According to HLE17, the (110) facet of orthorhombic B2NP [Pmc2_1] (10.0 Å slab) has a theoretical smallest valence-to-conduction band gap at the same k-point of 1.868 eV.